{"formula": "non-crystalline GeO2", "case": "reaction Ge-O + HF → Ge-F + H-O of one molecule with one Ge-O bond, at one 1.76 Å bond picked as typical, with the attacked Ge bonded to O at 1.75, O at 1.76, O at 1.77 and O at 1.77 Å, and the leaving O to 2 Ge at an angle of 126° to the bond, in the product", "xc": "r2SCAN+rVV10", "remark": "a learned potential made the glass; the attacked bond doesn't fully break", "Bader charge of the attacked Ge [e]": 2.53, "Bader charge of the leaving O [e]": -1.28, "Bader charge of the molecule's F [e]": -0.73, "Bader charge of the transferred H [e]": 0.68}